## monoclinic HfO2 (P21/c), Sc on Hf's site, charge -1, atom: Hf with 7 O at 2.02 to 2.27 Å, 3.3 Å from the defect
PBEsol ΔSCF on r2SCAN geometries results
remark: such values missed their lab check, which had only other elements; the frozen core may make Hf's shifts 10 to 20% too large
core-level Hf 4f binding-energy shift (relative to the perfect crystal): -0.27 eV